According to r2SCAN ΔSCF on r2SCAN+rVV10 geometries, a surface Si atom (bonded to 3 Si, and to Cl of the adsorbate; 0.3 Å below the adsorbate-free surface's top heavy atom; one of 2 alike) beside reacted PCl3 (split into P (on Si) and 3 × Cl (on Si)) on adsorbate-free Si(100) with buckled Si-Si dimers in a p(2×2) arrangement (coverage 0.85 per nm²) (remark: its lab check passed, but had no case like this; other products may be lower) has a core-level Si 2p3/2 binding energy (from the vacuum level of the adsorbate-free surface, calibrated to one measured line) of 105.09 eV, a core-level Si 2p3/2 binding-energy shift (relative to the substrate's own line) of 0.84 eV, an initial-state part of the Si 2p3/2 shift (relative to the substrate's own line) of 0.61 eV and a final-state (screening) part of the Si 2p3/2 shift (relative to the substrate's own line) of 0.23 eV.

At the HSE06 ΔSCF on r2SCAN+rVV10 geometries level, a Si atom (in H4NSi; bonded to 2 H and N, and to O of the surface) of the adsorbed product of the step O-SiH2(NEt2)* + NH3 → O-SiH2(NH2)* + HNEt2 (earlier: SiH2(NEt2)2 binds at O-H and loses NEt2 as HNEt2) on hydroxylated α-cristobalite SiO2(101) (single silanols, 4.9 OH/nm²) (coverage 0.61 per nm²) (remark: its lab check passed, but had no case like this; the product may have lower forms) shows a core-level Si 2p3/2 binding energy (from the vacuum level of the adsorbate-free surface, calibrated to one measured line) of 107.71 eV and a core-level Si 2p3/2 binding-energy shift (relative to the substrate's own line) of -0.98 eV.

At the RPBE ΔSCF on r2SCAN+rVV10 geometries level, a surface Si atom (bonded to 4 Ni, and to O and Ru of the adsorbate; 0.2 Å above the adsorbate-free surface's top heavy atom) beside reacted RuO4 (split into O3Ru (on Ni and Si) and O (on Si)) on bare NiSi(010), in the setting Pnma, whose b is the shortest axis (coverage 0.89 per nm²) (remark: its lab check passed, but had no case like this; the thin slab distorts; the surface is metastable, as it has a lower form; other products may be lower) shows a core-level Si 2p3/2 binding energy (from the Fermi level, calibrated to one measured line) of 99.71 eV and a core-level Si 2p3/2 binding-energy shift (relative to the substrate's own line) of 0.03 eV.

At the r2SCAN ΔSCF on r2SCAN+rVV10 geometries level, a surface Si atom (bonded to 3 N, and to O of the adsorbate; 2.3 Å below the adsorbate-free surface's top heavy atom) beside reacted Mo(CO)6 (turned into C6H2MoNO6 (with NH2 from the slab, on Si)) on amorphous Si3N4 with areal densities of 4.3 × 10¹⁴ NH2/cm² and 4.3 × 10¹⁴ NH/cm² (coverage 0.86 per nm²) (remark: its lab check passed, but had no case like this; one small patch, and a learned potential made the glass; the surface is metastable, as it has a lower form; other products may be lower) shows a core-level Si 2p3/2 binding energy (from the vacuum level of the adsorbate-free surface, calibrated to one measured line) of 105.46 eV, a core-level Si 2p3/2 binding-energy shift (relative to the substrate's own line) of 0.23 eV, an initial-state part of the Si 2p3/2 shift (relative to the substrate's own line) of 0.11 eV and a final-state (screening) part of the Si 2p3/2 shift (relative to the substrate's own line) of 0.12 eV.

According to PBEsol ΔSCF on r2SCAN+rVV10 geometries, a surface Si atom (bonded to 3 Co, and to N of the adsorbate; 0.1 Å above the adsorbate-free surface's top heavy atom) beside intact adsorbed ZrCp(NMe2)3 on bare CoSi2(111), ending in a Si-Co-Si trilayer (coverage 0.91 per nm²) (remark: its lab check passed, but had no case like this) has a core-level Si 2p3/2 binding energy (from the Fermi level, calibrated to one measured line) of 99.55 eV and a core-level Si 2p3/2 binding-energy shift (relative to the substrate's own line) of -0.03 eV.